Calculated properties

tetragonal InTe, (321) facet
functional: r²SCAN
surface energy σ: 0.21 J m⁻²

Tl$_{8}$TiO$_{6}$ (R$\bar{3}$, rhombohedral), (3$\bar{2}$$\bar{1}$2) facet
functional: r2SCAN+rVV10
remark: perhaps lowered by a distortion
surface energy σ: 0.32 J m⁻²

WIr6 (P63/m), (0001) surface
functional: r²SCAN
surface energy σ: 2.60 J m⁻²

NdBN$_{3}$H$_{3}$ (P6$_{3}$/m, hexagonal), (10$\bar{1}$1) facet, another cut
functional: r²SCAN
remark: may be polar
surface energy σ: 1.24 J m⁻²

ErMgAu (P$\bar{6}$2m, hexagonal), (11$\bar{2}$1) facet
functional: r²SCAN
surface energy σ: 1.12 J m⁻²

AcSi3 (R-3m), (0001) surface
functional: r²SCAN
surface energy σ: 0.33 J m⁻²

TiV$_{2}$Tc$_{2}$ (P4/mmm, tetragonal), (001) facet
functional: r²SCAN
surface energy σ: 2.81 J m⁻²

GeIr$_{4}$Te$_{7}$ (R3, rhombohedral), (21$\bar{3}$1) facet
functional: r²SCAN
surface energy σ: 0.74 J m⁻²

KBaPdTaO$_{6}$ (R3m, rhombohedral), (10$\bar{1}$1) facet
functional: r2SCAN+rVV10
remark: may be polar
surface energy σ: 1.22 J m⁻²

NbAs$_{2}$ (C2/m, monoclinic), (40$\bar{1}$) facet
functional: r²SCAN
surface energy σ: 1.36 J m⁻²

Nd$_{3}$NS$_{3}$ (Pnma, orthorhombic), (101) facet
functional: r²SCAN
surface energy σ: 0.62 J m⁻²

HfZr2WC4 (R-3m), (10-17) surface
functional: r²SCAN
remark: perhaps lowered by a distortion
surface energy σ: 2.54 J m⁻²